DFT results

When InGaAl2O6 (R3) (R3 order with 75% unlike pairs) is calculated with GGA-PBEsol, the energy relative to the R3 order with 25% unlike pairs is 15.43 meV/atom.